r2SCAN run on Ti6N5(010) surface (C2/m, monoclinic), outermost layer a half layer of Ti2N, subsurface Ti2N2 finished: E_vac − EF = 3.05 eV
r2SCAN+rVV10 run on HgAg2GeTe4(110) surface (I-4, tetragonal), outermost layer Te, subsurface AgHg finished: E_vac − EF = 5.47 eV
r2SCAN run on Al5Mo(10-11) surface (P321, trigonal), outermost layer 3 Al (out of 7 Al), subsurface 2 Al finished: E_vac − EF = 4.06 eV
r2SCAN run on MgCa2Ba8(010) surface (C2/m, monoclinic), outermost layer MgCa2Ba8, subsurface MgCa2Ba8 finished: E_vac − EF = 2.51 eV
r2SCAN run on GaIrRuY2(110) surface (Imm2, orthorhombic), outermost layer Y, subsurface RuIr finished: E_vac − EF = 2.59 eV
r2SCAN+rVV10 run on Bi2Sc2BaS(100) surface (P4/mmm, tetragonal), outermost layer a half layer of ScBi2, subsurface BaScS finished: E_vac − EF = 4.04 eV
r2SCAN run on Ga3ZnRh4Ca2(101) surface (P-4m2, tetragonal), outermost layer 0.5 Ca (out of 2 Ca), subsurface RhZn finished: E_vac − EF = 3.77 eV
r2SCAN run on Zn4Ni(101) surface (I4/m, tetragonal), outermost layer Zn, subsurface Zn and Ni finished: E_vac − EF = 4.27 eV